Si2GeSn (P3m1), neutral Si vacancy (next to 1 Ge and 3 Sn), 36-atom cell by SCAN (remark: doubtful) → net spin magnetisation per cell 0.496 Bohr magnetons, max. atomic spin moment m_s 0.127 Bohr magnetons
trigonal zirconium(IV) telluride (P-3m1, #164), 2D sheet, 3 ML by PBE+D3(BJ) → cleavage energy 0.60 J m⁻²
cubic Si4GeC3 (P-43m, #215), neutral antisite silicon on the carbon sublattice, 32-atom supercell, referenced to the pure elements by GGA-PBEsol → defect formation enthalpy ΔH_f 0.41 eV
tetragonal Na2Sn5Bi (I4/mmm, #139) by r²SCAN → density 6.579 g/cc, mean nearest-neighbour distance 3.344 Å, lattice constant a 6.687 Å, length of lattice vector c 9.577 Å, mean nearest-neighbour (NN) distance of tin for a coordination number of 12 3.358 Å, mean nearest-neighbour (NN) distance of bismuth for a coordination number of 12 3.358 Å
C15 TaV2, neutral tantalum-site vacancy, 24 atoms per supercell by GGA-PBE → mean outward displacement of first-shell atoms from the defect site 0.046 Å, largest displacement of a host atom 0.078 Å
trigonal Si3H (P-3m1, #164), 2D sheet, 1 layer thick by PET-MAD-S 1.6 (machine-learned potential) (remark: doubtful: it includes the strain energy of another functional's geometry) → ΔH_f 0.05 eV atom⁻¹
RuNiSi2 (Pmn21) by SevenNet-0 (machine-learned potential) → V/N 13.0 Å3/atom
(100)-oriented orthorhombic CaAg surface (Cmcm, #63), 6.1 Å thick film by GGA-PBE → mean nearest-neighbour distance 3.011 Å, film thickness (nucleus to nucleus) 4.106 Å, shortest interatomic distance 2.871 Å
Ge2Sb2Se5 (Cm) by LDA → mean nearest-neighbour (NN) distance of selenium for a coordination number of 4 2.779 Å
rhombohedral AgSnTeSe (R3m, #160) by GGA-PBE → density of states N(E) averaged over approximately E_F ± 0.2 eV 0.303 states/eV per atom, average electron speed at the Fermi level 7.846 10⁵ m/s
HfZrTiSe6, tantalum replacing titanium in a sheet, 1 out of 4 by GGA-PBE → work function Φ 5.14 eV
tetragonal Fe2CoPd (P4/mmm, #123) by GGA-PBE → lattice constant a 2.739 Å, length of lattice vector c 6.758 Å, density 9.075 g/cc, mean nearest-neighbour distance 2.515 Å, shortest interatomic distance 2.456 Å